Simulation summary

Ga2Te2S in Cc, monoclinic, substitutional germanium on the gallium site; the study of a defect in HSE06 (with r²SCAN+rVV10's lattice and size correction); Ge's donor level below the conduction-band bottom, by HSE06 1.05 eV; defect's acceptor level by HSE06, above the valence-band top 1.35 eV; defect's deepest level by HSE06, from the nearer band edge 1.05 eV